DFT results

Within r2SCAN+rVV10, the removal of one surface atom as GaF3(g) on initially bare GaAs(110), after adsorbing 11.8 F per nm² (1.35 nm² cell) (remark: not checked against measurements; a rebuilt layer, which a real surface needn't reach; an upper bound) is found to have a removal energy (at the easiest site found, with any ligands taken from the surface) of 2.89 eV.
The removal of one surface atom as SiCl4(g) on initially clean Si(111)-(2×2) adatom–rest-atom surface after adsorption of 11.7 Cl atoms per nm² (cell area 1.53 nm²) was studied in rev-vdW-DF2//r2SCAN+rVV10 (remark: not checked against measurements; a rebuilt layer, which a real surface needn't reach; an upper bound), where its removal energy (at the easiest site found, with any ligands taken from the surface) equals 0.56 eV.
Within HSE06//r2SCAN+rVV10, the removal of one surface atom as H2O(g) on α-quartz SiO2(0001) surface bearing 9.7 F/nm², after uptake of 1.4 HF/nm² (cell area 1.44 nm²) (remark: not checked against measurements; a rebuilt layer, which a real surface needn't reach; an upper bound) is found to have a removal energy (at the easiest site found, with any ligands taken from the surface) of 0.16 eV.
Within rev-vdW-DF2//r2SCAN+rVV10, the removal of one surface atom as TiO2(g) on rearranged form of bare C54-TiSi2(001), after adsorbing 15.3 O per nm² (1.57 nm² cell) (remark: not checked against measurements; a rebuilt layer, which a real surface needn't reach; an upper bound) is found to have a removal energy (at the easiest site found, with any ligands taken from the surface) of 7.58 eV.
Within RPBE//r2SCAN+rVV10, the removal of one surface atom as H2O(g) on initially bare α-MoO3(010) slab carrying 5.4 adsorbed HF per nm² (cell area 1.29 nm²) (remark: not checked against measurements; a rebuilt layer, which a real surface needn't reach; an upper bound; the slab may be too thin) is found to have a removal energy (at the easiest site found, with any ligands taken from the surface) of 0.57 eV.
Within RPBE//r2SCAN+rVV10, the removal of one surface atom as CCl4(g) on initially bare diamond(100), with symmetric dimers (2×1), after adsorbing 7.9 HCl per nm² (1.01 nm² cell) (remark: not checked against measurements; an upper bound; r2SCAN+rVV10's magnetism here may be an artefact) is found to have a removal energy (at the easiest site found, with any ligands taken from the surface) of 7.10 eV.
Within r2SCAN+rVV10, the removal of one surface atom as WO2Br2(g) on initially bare monoclinic WO3(001), after adsorbing 3.7 HBr per nm² (1.08 nm² cell) (remark: not checked against measurements; an upper bound) is found to have a removal energy (at the easiest site found, with any ligands taken from the surface) of 4.17 eV.
The removal of one surface atom as Co(g) on O/CoSi2(111) (Si-Co-Si trilayer termination) at 0.9 O nm⁻², from the clean surface (cell area 1.10 nm²) was studied in RPBE//r2SCAN+rVV10 (remark: not checked against measurements; an upper bound), where its removal energy (at the easiest site found, with any ligands taken from the surface) equals 4.70 eV.
Within HSE06//r2SCAN+rVV10, the removal of one surface atom as GaBr3(g) on GaN(10-10) with 4.1 × 10¹⁴ NH2 cm⁻² replaced by Br, starting from one NH2 per top Ga and one H per top N (cell area 0.99 nm²) (remark: not checked against measurements; an upper bound) is found to have a removal energy (at the easiest site found, with any ligands taken from the surface) of 8.14 eV.
The removal of one surface atom as H2O(g) on rearranged form of fluorinated α-Al2O3(1-102), with terminal F and bridging F, after adsorbing 1.6 HF per nm² (cell area 1.22 nm²) was studied in RPBE//r2SCAN+rVV10 (remark: not checked against measurements; a rebuilt layer, which a real surface needn't reach; an upper bound), where its removal energy (at the easiest site found, with any ligands taken from the surface) equals 2.42 eV.
The removal of one surface atom as GeF4(g) on F-exchanged Ge(111):H (one H per top Ge atom) with 7.2 H per nm² converted to F (cell area 1.25 nm²) was studied in RPBE//r2SCAN+rVV10 (remark: not checked against measurements; an upper bound), where its removal energy (at the easiest site found, with any ligands taken from the surface) equals 2.31 eV.
The removal of one surface atom as Au(g) on initially bare Au(100), after adsorbing 5.9 I per nm² (1.34 nm² cell) was studied in r2SCAN+rVV10 (remark: not checked against measurements; an upper bound), where its removal energy (at the easiest site found, with any ligands taken from the surface) equals 4.13 eV.